First-principles data

compound & symmetry & system & method & remark & initial-state chemical shift of the boron 1s binding energy for one atom 0.8 Å from the centre of the defect, referenced to the perfect lattice [eV] & initial-state chemical shift of the boron 1s binding energy for one atom 1.3 Å from the centre of the defect, referenced to the perfect lattice [eV] & initial-state chemical shift of the boron 1s binding energy for one atom 1.9 Å from the centre of the defect, referenced to the perfect lattice [eV] & initial-state chemical shift of the boron 1s binding energy for one atom 2.0 Å from the centre of the defect, referenced to the perfect lattice [eV] & initial-state chemical shift of the boron 1s binding energy for one atom 2.5 Å from the centre of the defect, referenced to the perfect lattice [eV] & initial-state chemical shift of the boron 1s binding energy for one atom 2.6 Å from the centre of the defect, referenced to the perfect lattice [eV] \\
\hline
h-BN & P63/mmc & B on N's site next to C on N's site, at the measured lattice, charge +1 & r²SCAN & such values missed their lab check, which had only other elements & 0.78 & 1.33 & 1.00 & 0.08 & 2.10 & 2.14 \\